Computed values

Q: What does r²SCAN give for Pd5SnSe2(001) [No. 139]?
A: The surface energy σ is 0.09 J m-2.

Task: estimate the r²SCAN+rVV10 result for CuCd2AlTe4 [I-42m].
Answer: crystallographic density Dx 5.60 g/cm³, energy above the convex hull of competing phases 14 meV per atom and E_coh 3.01 eV per atom

Q: What does r²SCAN give for Zr3AlO(131) [No. 63]?
A: The surface energy σ is 1.83 J m-2.

Task: estimate the r²SCAN+rVV10 result for EuI3 [No. 63].
Answer: formation enthalpy -1.41 eV per atom

Q: What does r²SCAN give for Ti3SnN [Cmcm]?
A: The magnetization M is 0.00 μB/atom.

Task: estimate the r²SCAN+rVV10, against HSE06's band edges result for interstitial H in Sb8Se9S3 [P-1].
Answer: trap depth of the deepest defect level, relative to the nearest band edge 0.43 eV, depth of the donor charge transition level from the CBM 0.43 eV, acceptor charge transition level referenced to the VBM 1.06 eV and E_f(H_i⁺, EF = E_VBM) 0.11 eV

Task: estimate the r²SCAN result for Cd3BeSe4(102) [No. 121].
Answer: ionisation energy 6.03 eV

Q: What does r²SCAN+rVV10 give for La10Te19 [P42/n]?
A: The formation enthalpy is -1.69 eV per atom.